Formula & Symmetry & Theory & Valence spin splitting [meV] & Conduction spin splitting [meV] \\
\hline
monoclinic (NO$_2$)$_2$(S$_3$O$_{10}$) & Cc, #9 & r2SCAN + spin-orbit coupling & 0.00 & 0.00 \\